First-principles data

hydroxylated α-cristobalite SiO2(101) (single silanols, 4.9 OH/nm²), band of the bend of SH bonded to Hf (one mode per cell) at the reacting site after the step O-HfI3* + H2S → O-HfI2(SH)* + HI (earlier: HfI4 binds at O-H and loses I as HI), cell area 1.6 nm² by DFT-PBEsol (remark: not checked against measurements; the product may have lower forms; rough, from few k-points) → integrated IR absorption intensity per cell, summed over both in-plane polarisations 23 km/mol
NH2/NH-terminated amorphous Si3N4 (4.3 NH2/nm², 4.3 NH/nm²), band of the rock of CH3 bonded to N (the 2nd highest in wavenumber of 4 such; one mode per cell) at the reacting site after the step N-H* + Hf(NMe2)4 → N-Hf(NMe2)3* + HNMe2, cell area 1.2 nm² by DFT-PBEsol (remark: not checked against measurements; one small patch, and a learned potential made the glass; the product may have lower forms) → infrared intensity per cell for polarization perpendicular to the surface 1.8 km/mol